DFT results

Crystal; Space group; System; Functional; Remark; Result; measured
Ge4SSeTe2; Pm; -; r2SCAN+rVV10; -; "density 5.466 g/cm³; mean distance to the nearest neighbour 2.600 Å; lattice constant a 5.937 Å; lattice constant b 3.999 Å; lattice constant c 8.497 Å; β of the conventional cell 98.50 °"; -
InAlPAs; P3m1; uniaxially strained by +1.5% along [112̄0]; GFN1-xTB (tight binding); -; lowest optical phonon at the zone centre (negative if imaginary) 22.67 cm⁻¹; -
CdZnSn₄O₁₀; Amm2; -; MACE-MPA-0 (machine-learned potential); -; bulk modulus 131 GPa; -
Ba₃Ti₂SnO₉; P4/mmm; at a pressure of 8 GPa; DFT-PBE; -; volume 13.0 Å³ per atom; -
ordered Ga₀.₅Al₀.₅N; P3m1; P3m1 ordered phase, 50% dissimilar pairs; DFT-PBEsol; -; energy relative to the P3m1 order with 33% unlike pairs 1.205 meV/atom; -
RbNiCl3; P63/mmc; -; PBE+U; -; largest spin moment on one atom 1.685 μB; ordered moment 1.6 μB (for Ni, extrapolated to 0 K)
KLiTa₂O₆; R3; uniaxially strained by +2% along [0001]; DFT-PBEsol; -; "lattice constant a 5.523 Å; lattice constant c 14.17 Å; density 6.708 g/cm³; mean distance to the nearest neighbour 2.013 Å; shortest distance from Ta to its first shell of neighbours 1.913 Å; longest distance from Ta to its first shell of neighbours 2.094 Å"; -
InGa2AlO6; R3; -1.5% uniaxial strain along [1-100]; DFT-PBEsol; -; volume 10.1 Å³ per atom; -
α-WB; I41/amd; -3% biaxial strain in the (001) plane, other dimensions held; DFT (LDA); doubtful; energy relative to the unstrained cell 53.06 meV/atom; -
K₂SnGeCl₆; Pm; biaxially strained by -0.75% in the (100) plane; DFT-PBEsol; doubtful; hole mass (harmonic mean over directions) 0.789 m_e; -
MgSn₂O₃; -; sheet; DFT (LDA); -; ionization energy 5.14 eV; -
NaBiTi₂O₆; R3; -; DFT-r2SCAN; -; electron effective mass 1.52 electron masses; -
4H-SiC; P6₃mc; at a pressure of 8 GPa; WC; -; calculated smallest direct gap 3.292 eV; SiC (3C, F-43m) at ambient pressure: smallest direct gap 6.0 eV (298 K)
BiInSe3; -; sheet; SCAN; doubtful; electron affinity 4.59 eV; -
Pr₂Mn₆Fe₁₁B₃; R3̄m; -; DFT-PBE; -; "lattice constant a 8.848 Å; lattice constant c 12.38 Å"; -
GaVC₂; P6₃mc; -; PET-OMat-S (machine-learned potential); -; bulk modulus 154 GPa; -
InGa₃Al₂N₆; P3m1; -; PET-OMAD-S+D3(BJ) (machine-learned potential); -; volume 11.5 Å³ per atom; -
TiW; P2₁/m; biaxially strained by +1% in the (001) plane; DFT-PBEsol; -; "lattice constant a 2.773 Å; lattice constant b 4.507 Å; lattice constant c 5.175 Å; density 12.12 g/cm³; mean distance to the nearest neighbour 2.689 Å; shortest distance from W to its first shell of neighbours 2.689 Å"; -
anti-Ruddlesden-Popper Ca4Sb2O; I4/mmm; -1% biaxial strain in the (001) plane; DFT-r2SCAN; without LO-TO splitting; highest zone-center phonon 373 cm⁻¹; -
Ba2ZrSnO6; P4/mmm; -; rigid-ion Morse (force field); -; volume 14.4 Å³ per atom; -
In₃ScO₆; R3; -; DFT-PBEsol; -; "density 6.449 g/cm³; mean distance to the nearest neighbour 2.104 Å; lattice constant a 5.464 Å; lattice constant c 14.50 Å; mean distance from the In site to its 6 nearest neighbours 2.197 Å"; -
Fe₃Co₂; Fmmm; biaxially strained by +2% in the (100) plane; DFT-PBEsol; -; volume 11.0 Å³ per atom; -
Ru2Si; P63/mmc; at 3 GPa; DFT-PBE; -; magnetic moment 0.16 μB per atom; -
Li₃BiCo₂O₆; C2/m; -; PBE+U; -; formation energy -1.71 eV per atom; -